Computed values

| compound | space group | theory | result |
|---|---|---|---|
| hexagonal ThPdIn | P6̄2m | r²SCAN+rVV10 | spin polarisation of the current, negative for the minority spin 0.0 %; root-mean-square Fermi velocity 3.78 10⁵ m/s; lowest plasma frequency of any direction 2.45 eV; resistivity times mean free path 24.5 10⁻¹⁶ Ω m²; resistivity times mean free path, along the best axis 16.1 10⁻¹⁶ Ω m²; resistivity times mean free path, along the worst axis 33.2 10⁻¹⁶ Ω m² |
| trigonal FeNiSb₂ | P3̄m1 | DFT (r2SCAN) | spin polarisation of the current, negative for the minority spin 0.0 %; lowest plasma frequency of any direction 4.14 eV; highest plasma frequency of any direction 4.79 eV; resistivity times mean free path 12.0 10⁻¹⁶ Ω m²; resistivity times mean free path, along the best axis 11.1 10⁻¹⁶ Ω m²; resistivity times mean free path, along the worst axis 14.2 10⁻¹⁶ Ω m² |